Calculated properties

Compound  Symmetry  System  Theory  Remark  Result
bare W(110) surface versus an amorphous Si<sub>3</sub>N<sub>4</sub> surface with 4.3 NH<sub>2</sub> per nm² and 4.3 NH per nm²  -  initial uptake of Hf(NO3)4 after the inhibitor acetylacetone (enol) (100 Pa; a layer with a one-molecule gap in each cell wherever it stays), precursor partial pressure 10 Pa  transition-state theory on rev-vdW-DF2//r2SCAN+rVV10 (no better than guessing on published processes)  this method missed its lab check on sticking probabilities; first steps on ideal surfaces, not a film's selectivity; one patch of a glass that a learned potential made; the limits are for a further step that takes 1 s or no time; the slab has a lower form; this approach missed its lab check on selectivity; uptake on Si3N4 may be too high; uptake on W(110) may be too high  lower limit of log10 of the uptake-rate ratio W(110)/Si<sub>3</sub>N<sub>4</sub> at 150 °C 0.0; upper limit of the log10 uptake-rate ratio W(110)/Si<sub>3</sub>N<sub>4</sub> at 150 °C 1.6
Mo<sub>2</sub>N  I4<sub>1</sub>/amd, No. 141  copper impurity atoms dissolved, chemical potentials bounded by the elemental phases or spontaneous vacancy formation, competing compounds not considered  PBEsol on r2SCAN geometries  the same calculation in r2SCAN missed its lab check; the host's order may not be its lowest; the perfect host can distort, which makes this less sure; may not be converged with the cell's size; this route is in doubt  equilibrium activation energy for diffusion by the Mo vacancy mechanism, relative to its most stable site (Mo-rich limit) 3.24 eV; N-rich equilibrium activation enthalpy of diffusion via V_Mo, with its most stable site as the zero of energy 2.95 eV
adsorbed CH on the (0001) surface of cobalt  -  simulation cell of 0.85 nm² in the surface plane  optB88-vdW//rev-vdW-DF2  not checked against measurements; the program warned about an electronic state  adsorbate formation energy averaged over the layer, 9.4 nm⁻², with chemical potentials set by CH<sub>4</sub>(g) and H<sub>2</sub>(g) 1.01 eV; adsorbate formation energy averaged over the layer, 11.8 nm⁻², with chemical potentials set by CH<sub>4</sub>(g) and H<sub>2</sub>(g) 1.13 eV
AlH3(N(CH3)3) adsorbed on Al/Ni-terminated NiAl(110) precovered with 3.7 (Cp) per nm²  -  simulation cell of 1.64 nm² in the surface plane  rev-vdW-DF2  -  smallest bond length between Al of the adsorbate and Ni of the surface 2.62 angstrom; nearest-neighbour distance from adsorbate Al to surface Al 2.82 angstrom; smallest bond length between H of the adsorbate and Ni of the surface 1.60 angstrom; Al–N bond length in the adsorbate 2.13 angstrom; maximum C–N bond distance in the adsorbate 1.49 angstrom; maximum Al–H bond distance in the adsorbate 1.71 angstrom
gaseous Hf(CF3)(OMe)3  -  name: trimethoxo(trifluoromethyl)hafnium  ωB97M-V//ωB97X-D3(BJ)  -  F 2p character of the vertically ionized orbital 36 %; C 2p character of the vertically ionized orbital 24 %; C 2s character of the vertically ionized orbital 12 %; Hf 5d character of the vertically ionized orbital 9 %; O 2p character of the vertically ionized orbital 8 %; contribution from outside the free atoms' occupied shells to the orbital emptied by vertical ionisation 5 %
amorphous Si<sub>2</sub>N<sub>2</sub>O surface terminated with 1.7 NH<sub>2</sub>, 3.4 OH and 3.4 NH groups per nm²  -  reaction O-H* + MoCl5 → O-MoCl4* + HCl at a full inhibitor layer of (dimethylamino)trimethylsilane (bound by SiMe3(NMe2) + H* → SiC3H9* + C2H7N; 2.5 per nm²), less one molecule per cell,, lateral cell area: 1.18 nm²  r2SCAN+rVV10  not checked against measurements; an unconfirmed saddle; its edge-sharing tetrahedra may be unusually reactive; one patch of a glass that a learned potential made; the slab has a lower form  saddle-point energy relative to the isolated reactants -0.21 eV; E<sub>a</sub> from the adsorbed state 0.52 eV; inhibitor-induced shift in transition-state energy (inhibited minus uninhibited surface, each at its best site) 0.65 eV
BBB* dissociation to B2* + B* on Ni-terminated δ-Ni<sub>2</sub>Si(100) (cell axes ordered b < a < c)  -  -  optB88-vdW//rev-vdW-DF2  not checked against measurements  reaction energy relative to isolated adsorbed species, without coadsorbate interactions 0.51 eV
zincblende CdS  -  Cl interstitial (Cl<sub>i</sub>)  r2SCAN with HSE06 band edges  a lower state may be missing; such peaks were too low in GaN  luminescence peak if a centre of charge -1 captures a hole radiatively 0.54 eV
gas-phase reaction Hf(OtBu)4 + NH3 → Hf(NH2)(OtBu)3 + tBuOH  -  -  transition-state theory on PBE0-D3(BJ)  not checked against measurements; the saddle lies below the separated products; the barrier from the reactants' complex may be much higher  common logarithm of the pseudo-unimolecular rate constant in s⁻¹ at 200 °C with the co-reactant at 100 Pa -3.8; common logarithm of the pseudo-unimolecular rate constant in s⁻¹ at 300 °C with the co-reactant at 100 Pa -3.2; common logarithm of the pseudo-unimolecular rate constant in s⁻¹ at 400 °C with the co-reactant at 100 Pa -2.8
isolated slab of 6 cation layers cleaved from bulk rutile TiO<sub>2</sub> (P42/mnm) along the (100) plane  -  in-plane lattice: relaxed, reference area: as cut, surfaces: bare  r2SCAN+rVV10  not checked against measurements  ⟨d<sub>M</sub>–O⟩ for surface μ_2-O 1.83 angstrom; mean Bader charge q<sub>B</sub> of μ_2-O at the surface -1.06 e; ⟨d<sub>M</sub>–O⟩ for surface μ_3-O 1.98 angstrom; mean Bader charge q<sub>B</sub> of μ_3-O at the surface -1.20 e
amorphous oxide of In and Zn in the atomic ratio 1:3  -  Zn atom (bonded to 4 O; 3.15 Å from the defect) at an O vacancy (charge 0; the missing O was bonded to 1 In and 3 Zn; nearest metals Zn at 1.7 Å, Zn at 1.9 Å, In at 2.2 Å, Zn at 2.4 Å and Zn at 3.1 Å)  DFT-r2SCAN  such values missed their lab check; a learned potential made the glass; it may ionize in a larger cell  electric quadrupole interaction constant C_Q(⁶⁷Zn) 19.8 MHz; EFG asymmetry parameter η 0.86
amorphous Ga-Zn oxide (Ga:Zn = 1:5)  -  Zn atom (neighbours O at 1.99, 2.06, 2.13 and 2.19 Å; H at 1.79 Å; nearest metal Zn at 2.86 Å; 1.79 Å from the defect) at interstitial H (charge 0; as H on metal; nearest metals Zn at 1.7 Å, Zn at 1.8 Å, Zn at 2.4 Å, Zn at 2.7 Å and Zn at 3.4 Å)  DFT-r2SCAN  a learned potential made the glass; the structure isn't a minimum in HSE06; the isotropic part lacks core polarization; this form is never the stable one in HSE06  ⁶⁷Zn isotropic hyperfine parameter A<sub>iso</sub> -6.5 MHz; smallest-magnitude principal component of the zinc-67 hyperfine interaction 4.1 MHz; principal ⁶⁷Zn hyperfine coupling constant of intermediate magnitude -9.3 MHz; ⁶⁷Zn hyperfine coupling A<sub>zz</sub> (largest-magnitude principal value) -14.2 MHz
reaction Rh(acac)(cod)* → Rh(cod)* + acac* on Rh(111) precovered with 1.3 acac per nm²  -  1.57 nm² cell, acac: acetylacetonate, cod: 1,5-cyclooctadiene  RPBE//rev-vdW-DF2  -  TS energy vs. gas-phase reactant 1.49 eV
polar Pca2₁ phase of Hf<sub>0.5</sub>Zr<sub>0.5</sub>O<sub>2</sub> with 6.25 cat.% Ga and compensating vacancies on 1.56% of O sites  -  lattice-matched to the polar phase's (001) plane under -2% biaxial strain, own minimum-energy orientation, cation disorder from a single Hf<sub>15</sub>Zr<sub>15</sub>Ga<sub>2</sub>O<sub>63</sub> SQS  HSE06 on r2SCAN+rVV10 geometries  not checked against measurements  HOMO energy relative to the polar Pca2_1 film, anion-aligned -0.08 eV; ΔE<sub>CBM</sub> vs polar Pca21 film (anion alignment) -0.21 eV
TaN  P-62m, No. 189  Cl interstitial (Cl<sub>i</sub>), minimum-energy configuration, Cl_N plus kicked-out N, Cl coordination 5 Ta + 3 N, off-lattice host N, Cl<sub>2</sub>(g) as the Cl reservoir  DFT-r2SCAN  not checked against measurements; the small cell strains the interstitial, raising its energy  energy of solution ΔE<sub>sol</sub> (ZPE not included) 6.63 eV; solution energy E<sub>sol</sub> including zero-point energy 6.69 eV
AuAl<sub>2</sub>  Fm-3m, No. 225  Cl<sub>i</sub> migration, Cl<sub>2</sub> pressure of 1 bar, dilute limit assumed, compound phases excluded  PBEsol + harmonic transition-state theory on rescaled r2SCAN geometries and vibrations  not checked against measurements; the barrier differs much at the rougher settings that chose the path; reaching this path from the most stable site may cost more  log₁₀[Φ/(atoms m⁻¹ s⁻¹)] at 100 °C -14.9; log₁₀[Φ/(atoms m⁻¹ s⁻¹)] at 400 °C -0.2; log₁₀[Φ/(atoms m⁻¹ s⁻¹)] at 800 °C 6.6